formula & symmetry & system & theory & remark & result \\
\hline
amorphous In-Ga oxide (In:Ga = 1:5) & - & O atom (bonded to 3 Ga; 3.29 Å from the defect) at an O vacancy holding one H (charge +1; as H on metal; the missing O was bonded to 1 In and 2 Ga; nearest metals Ga at 1.8 Å, In at 2.3 Å, Ga at 3.0 Å, Ga at 3.6 Å and Ga at 3.7 Å) & HSE06 on r²SCAN geometries & such values missed their lab check; a learned potential made the glass; includes a lasting rearrangement of the glass & ¹⁷O NMR quadrupolar coupling parameter C_Q 5.90 MHz \\
NaCl-type Zn₀.₆₇Mg₀.₃₃O with lithium substituting for 8.33% of the cations and charge-balancing vacancies at 4.17% of the oxygen positions & - & stress-free, one quasi-random Zn28Mg16Li4O46 cell & HSE06 on r²SCAN+rVV10 geometries & the same calculation in r2SCAN+rVV10 missed its lab check & energy difference from the wurtzite phase, E − E_wurtzite 64.6 meV per formula unit \\
Ge(001) with an overlayer of GeO₂ & - & Ge atom (bonded to 2 O at 1.75 to 2.04 Å and 2 Ge at 2.43 to 2.45 Å; 2.5 Å from the defect's centre; 1.0 Å into the Ge from the interface) at interstitial H (charge +1; 0.1 Å into the amorphous GeO2 from the interface) in a stack & PBEsol ΔSCF on HSE06 geometries & atoms' shifts narrowly missed their lab check; one small model of the interface; a final state kept from drawing electrons into an empty level & Ge 2p BE shift (zero at the mean line inside defect-free Ge) 1.33 eV; ΔE_init(Ge 2p) relative to the mean binding energy inside the defect-free Ge 0.86 eV; core-hole relaxation contribution to the Ge 2p photoelectron binding-energy shift, with zero at the mean line inside the defect-free germanium 0.47 eV \\
TS for gas-phase protolytic ligand exchange between Co(CH₂CHCH₂)(CO)₃ and HN(CH₃)₂ forming Co(N(CH₃)₂)(CO)₃ with release of CH₃CHCH₂ & - & triplet path & ωB97X-D3(BJ) & - & d(Co–C) of the breaking bond 2.70 Å; Co-C Mayer bond order (breaking bond) 0.39; d(H–N) of the breaking bond 1.31 Å; H-N Mayer bond order (breaking bond) 0.36; r(Co–N) for the bond being formed 2.01 Å; Mayer bond order of the forming Co-N bond 0.52 \\
HfZrO₄ & Pc & Si_Hf-Sr_Hf, polar orthorhombic phase, Hf and Zr in alternate (001) planes, charge -2, C1 symmetry, local vibrational mode: the highest of 3 & PBEsol at r²SCAN's lattice & its lab check passed, but had no case like this & harmonic wavenumber 847 cm^-1 \\
(101)-oriented alpha-cristobalite SiO₂ with a silanol number of 4.9 OH/nm2 (all single silanols) & - & reaction O-GeF3* + H2O → O-GeF2(OH)* + HF (co-reactant's ligand exchange; following O-H* + GeF4 → O-GeF3* + HF; the grafted Ge is bonded to one O of the surface), 1.63 nm² cell & transition-state theory on HSE06-D3(BJ)//r²SCAN+rVV10 with a CCSD(T) cluster correction & r2SCAN+rVV10 missed its lab check on barriers; a higher saddle may lie on the way; the products lie above the transition state & log10(k_f/s⁻¹) at 300 °C starting from the adsorbed pre-reaction complex 8.4; log10(k_f/s⁻¹) at 400 °C starting from the adsorbed pre-reaction complex 8.9 \\
monoclinic HfO₂ & P2₁/c & Zr_Hf-V_O, charge -1, spin 1/2, on the O site with 4 Hf at a mean 2.20 Å, about C1 symmetry & HSE & - & net unpaired spin on all hafnium atoms combined 0.31 electrons; net unpaired spin on all oxygen atoms combined 0.27 electrons; net unpaired spin on all zirconium atoms combined 0.42 electrons \\
interstitial H in a non-crystalline In-Sn-Zn mixed oxide (In:Sn:Zn = 4:1:1 by moles of metal) & - & 150-atom sample no. 1 & r²SCAN & a learned potential made the glass; the activation energy is too high, to judge by measurements on In-Ga-Zn oxides & activation energy for long-range migration out of the deepest trap site, charge +1 1.19 eV \\
β-Si₃N₄(0001) slab covered with 6.0 F/nm² and 6.0 NH/nm² & - & etch step H(g) → H (on the site's own Si), with the surface's N-Si parted (the first reaction of H• near the Si-N back bond (to *NH) of (*N)2(*NH)SiF), 1.50 nm² cell & transition-state theory on rev-vdW-DF2//r²SCAN+rVV10 & r2SCAN+rVV10 missed its lab check on barriers; a lower path may exist; another bond may react more easily; semilocal DFT tends to lower or remove radicals' barriers; the saddle may be that of another motion & log10 of the reaction rate per free site in s⁻¹ from the gas phase at 1 Torr and 25 °C -12.9; log10 of the reaction rate per free site in s⁻¹ from the gas phase at 1 Torr and 250 °C -5.5; log10 of the reaction rate per free site in s⁻¹ from the gas phase at 1 Torr and 600 °C -1.6 \\
the aqueous cleavage of the Ge-F bond of Ge(OH)3-F by HF & - & 3 further explicit waters, etchant at 1 mol/L, associative path & ωB97M-V/SMD//B3LYP-D4 & this method missed its lab check & ΔE_el(separated reactants → reactant complex) -39.0 kJ mol⁻¹; electronic energy of the first transition state (Ge–F bond formation with hydrogen transfer) with respect to the isolated reactants -34.7 kJ mol⁻¹; ΔE_elec of the intermediate (adduct) vs. separated reactants -71.6 kJ mol⁻¹; ΔE(TS2, Ge–F cleavage + H transfer) vs. separated reactants -32.3 kJ mol⁻¹; electronic energy of the product complex relative to the isolated reactants -38.6 kJ mol⁻¹ \\
Mo/o-Hf₀.₅Zr₀.₅O₂/Mo stack in short circuit ((001)-oriented Pca2_1 film, (110)-oriented metal) & - & 8 cation planes thick, ordered alloy, bcc Mo strained to fit the film, abrupt single-domain model, polarization counted from cubic fluorite, polarized from bottom to top, with one added O atom between cation planes 2 and 3 from the bottom, one per 79 Å², neutral cell, planes counted from the interface that the polarization points away from & r²SCAN+rVV10 & not checked against measurements & average Bader charge of the cations in cation plane 7 2.66 e; average Bader charge of the cations in cation plane 8 2.26 e \\
a free-standing (-111) film of 6 cation layers cut from monoclinic (P21/c) HfO2 & - & bare, doped with 1 La for Hf and 1 F for O per 44 Å² cell, dopants in the outermost cation layer & r²SCAN+rVV10 & not checked against measurements & mean doping-induced bond-vector change in cation layer 1 from the dopant-side face 0.30 Å; mean doping-induced bond-vector change in cation layer 2 from the dopant-side face 0.07 Å; mean doping-induced bond-vector change in cation layer 3 from the dopant-side face 0.02 Å; mean doping-induced bond-vector change in cation layer 4 from the dopant-side face 0.01 Å; mean doping-induced bond-vector change in cation layer 5 from the dopant-side face 0.01 Å; mean doping-induced bond-vector change in cation layer 6 from the dopant-side face 0.01 Å \\
Nb_5 cluster on the clean wurtzite ZnO(10-10) surface & - & lowest heaped or upright form & r²SCAN+rVV10 & - & smallest Nb-Nb separation within the cluster 2.42 Å; shortest distance to a surface O atom 2.09 Å; net Bader charge of the cluster 1.81 e; μ_spin(cluster), Hirshfeld 0.1 μB; E_adh, frozen free-cluster reference (positive = bound) 8.35 eV \\
SiBr₄(ads) on bare monoclinic-phase ZrO₂(-111) & - & coverage 0.75 per nm², intact & r²SCAN+rVV10 & at best metastable, as a reacted form is lower in r2SCAN+rVV10 & substrate deformation energy E_def,sub 0.04 eV; energy cost of distorting the adsorbate from its free geometry to its adsorbed geometry 0.02 eV; E_int between the deformed adsorbate and surface -0.95 eV; non-local van der Waals contribution to the adsorption energy -0.50 eV; change in zero-point energy upon adsorption 0.01 eV; highest adsorbate harmonic frequency 491 cm^-1 \\
WSe₂ & - & Se knock-on, 2H polytype, bonded to 3 W, 150-atom cell at 0 K, at r2SCAN+rVV10's lattice, kicked about 3° off the line of one of its bonds, towards that neighbour, 3° from pointing at a bonded neighbour, 46° from the c axis, on a line that passes 0.1 Å from the W atom 2.5 Å ahead, one trajectory after a recoil of 35.7 eV & r²SCAN molecular dynamics & - & instantaneous KE of the primary recoil (t = 692.94 fs) 0.62 eV; instantaneous KE of the primary recoil (t = 1040.77 fs) 0.50 eV \\
amorphous multicomponent oxide with In, Ga and Zn cations in a mole ratio of 3:1:2 & - & O atom (bonded to 1 Ga and 2 Zn; 3.87 Å from the defect) at interstitial H (charge -1; as a hydroxyl; nearest metals Ga at 2.3 Å, Zn at 2.5 Å, In at 2.6 Å, In at 2.8 Å and Zn at 2.8 Å) & HSE06 on r²SCAN geometries & such values missed their lab check; a learned potential made the glass; it may ionize in a larger cell; metals trap two of the electrons, and in HSE06 such forms are almost never as stable as charge +1 & ¹⁷O NMR quadrupolar coupling parameter C_Q 4.24 MHz \\
amorphous multicomponent oxide with In, Ga and Zn cations in a mole ratio of 2:1:2 & - & Ga atom (bonded to 5 O; 3.19 Å from the defect) at interstitial H (charge -1; as a hydroxyl; nearest metals Ga at 2.3 Å, Ga at 2.5 Å, Ga at 2.6 Å, Zn at 2.6 Å and In at 2.6 Å) & r²SCAN & such values missed their lab check; a learned potential made the glass; metals trap two of the electrons, and in HSE06 such forms are almost never as stable as charge +1; includes a lasting rearrangement of the glass & NQCC C_Q for Ga-71 -16.2 MHz; EFG asymmetry parameter η 0.59 \\
otherwise bare Si(001)-2×1 & - & band of the bend of CH bonded to three Si (2 modes per cell) at the reacting site before the step Cl* + H* → HCl(g) (at the two atoms of one dimer (Si-Cl and C-H)), 2.4 nm² cell & r²SCAN+rVV10 & not checked against measurements & I_IR per cell (E ⊥ surface) 4.3 km/mol \\
rock-salt MgO & - & Pd_Mg, net spin 0 μB at charge +2 and 1 μB at charge +1 & HISS & - & generalized coordinate change ΔQ, charge states +2/+1 1.49 amu^½ Å; peak atomic displacement for the +2/+1 charge-state pair 0.21 Å \\
α-Al2O3 & R-3c & interstitial Al, net spin 0 μB at charge +3 and 1 μB at charge +2 & HISS & one charge is never the lowest (negative U); from an extrapolated curve; such values missed their lab check & Franck–Condon relaxation energy in charge state +2 after a vertical transition from charge state +3 3.34 eV; Huang–Rhys factor in charge state +2, starting from the geometry of charge state +3 54 \\
the gas-phase ligand exchange BBr2CH3 + Al(CH3)3 → BBr(CH3)2 + Al(CH3)2Br & - & - & PBE0-D3(BJ)//ωB97X-D3(BJ) & not checked against measurements & ΔH_r(T = 298 K) -108.2 kJ mol⁻¹ \\
InN(11-20) surface without adsorbates & - & reaction Ga(C2H5)3(g) → Ga(C2H5)2* + C2H5* (dissociative adsorption; Ga(C2H5)2 goes to the N atom and C2H5 to the In atom) at two bonded surface atoms (bare In and bare N), 1.40 nm² cell & r²SCAN+rVV10 & not checked against measurements & adsorption energy before reaction, E(adsorbed) − E(separated) -2.41 eV; reaction energy relative to the separated reactants -2.50 eV \\
aqueous cleavage of the Si-O bond of Si(C(CH3)3)(CH3)2-OSiH3 (a cluster model of a silylated oxide or low-k film) by OH⁻ & - & 3 further explicit waters, etchant at 1 mol/L, associative path & ωB97M-V/SMD//B3LYP-D4 & this method missed its lab check & ΔE_el(separated reactants → reactant complex) -29.3 kJ mol⁻¹; TS1 electronic energy relative to the free reactants (Si-O bond forms) 15.0 kJ mol⁻¹; ΔE_elec of the intermediate (adduct) vs. separated reactants 2.6 kJ mol⁻¹; ΔE(TS2, Si–O cleavage) relative to separated reactants 7.0 kJ mol⁻¹; electronic energy of the product complex relative to the isolated reactants -63.9 kJ mol⁻¹ \\
Ta4N5 & I4/m & K migration by the interstitial mechanism & optB86b-vdW on r²SCAN geometries & not checked against measurements & migration energy for three-dimensional diffusion 5.44 eV; solution energy at the highest saddle point, relative to bulk K 9.26 eV \\